DFT results

Crystal, Case, Functional, Remark, Result
bare (111) face of copper, "reaction HBpin → C6H12BO2* + H* (by C-H scission; HBpin = pinacolborane), 0.88 nm² of surface per supercell", r²SCAN+rVV10, -, C-H distance at the transition state (a bond that the reaction breaks) 1.74 Å; lower bound on the transition state's imaginary frequency 950 cm-1
bare (110) face of molybdenum, "reaction MoO2(acac)2 → C10H13MoO6* + H* (by C-H scission; MoO2(acac)2 = bis(acetylacetonato)dioxomolybdenum), 1.54 nm² of surface per supercell", r²SCAN+rVV10, other bonds change too, C-H distance at the transition state (a bond that the reaction breaks) 1.47 Å; lower bound on the transition state's imaginary frequency 970 cm-1; zero-point correction to the transition-state energy (relative to the separated reactants) -0.18 eV